Q: What does HSE06 give for LiC2N2Br in C2/m?
A: The volume is 18 Å³ per atom.

Q: What does PBEsol give for TaNbFe in Imma?
A: The volume is 15 Å³ per atom.